crystal  symmetry  theory  KR (300 K, MLIP) [GPa]
cubic CoPdAl2 intermetallic  Fm-3m  a learned potential, Reuss's bound at 300 K, on a structure that the potential relaxed and DFT didn't  157.8